Simulation summary

* alpha-Ga2O3 (R-3c), +3% biaxial strain in the (0001) plane, other dimensions held: DFT (PBEsol) (remark: doubtful) strain energy Es 26.47 meV atom⁻¹